Calculated properties

Mo (Im-3m), ordered alloy formed by replacing 1 out of every 16 Mo atoms with Zn, charge-neutral Mo15Zn cell with Pm-3m symmetry; r2SCAN (remark: good to about 1 Å³); misfit volume per Zn solute atom with respect to the pure host -1.5 Å³